Simulation summary

m-hafnia, fluorine–nitrogen defect pair (F_O–N_O), lowest-energy configuration for each charge state by DD-r²SCAN (remark: not checked against measurements) -> transition level above valence band (0/-1) 6.21 eV, pressure coefficient of the transition level's height above the valence band (0/-1) 23 meV/GPa, pressure coefficient of the transition level's depth below the conduction band (0/-1) -15 meV/GPa
zinc telluride, substitutional tungsten impurity at the zinc site by DD-RSH-CAM (remark: spin-orbit coupling matters here, and is left out; less sure for a partly filled d or f shell) -> transition level above valence band (+2/+1) 0.60 eV, transition level below conduction band (+2/+1) 2.21 eV, transition level above valence band (+1/0) 1.26 eV, transition level below conduction band (+1/0) 1.55 eV, transition level above valence band (0/-1) 2.07 eV, transition level below conduction band (0/-1) 0.73 eV
zinc-blende GeSi, gallium–vacancy defect pair (Ga_Si–V_Si), ordered-alloy cell, N↑ − N↓ equivalent to 1 μB with defect charge 0 and 0 μB with defect charge -1 by HISS (remark: the same atoms are lower as another defect; the spin is unsure; may be a broken-symmetry spin state; this method missed its lab check) -> transition level above valence band (0/-1) 0.43 eV, transition level below conduction band (0/-1) 0.92 eV
alpha-Al2O3 [R-3c], Mn on Al's site by r²SCAN with HSE06 band edges (remark: less sure for a partly filled d or f shell; the host's gap may be too narrow; this method missed its lab check) -> transition level above valence band (+1/0) 3.29 eV, transition level below conduction band (+1/0) 4.82 eV, transition level above valence band (0/-1) 4.26 eV, transition level below conduction band (0/-1) 3.85 eV